RPA@r2SCAN run on BiTe in P63/mmc finished: total energy with respect to the NaCl-type structure = 23.72 meV per atom
PET-MAD-S 1.6 (machine-learned potential) run on ZnSe in P63/mmc finished: total energy with respect to the NaCl-type structure = 11.93 meV per atom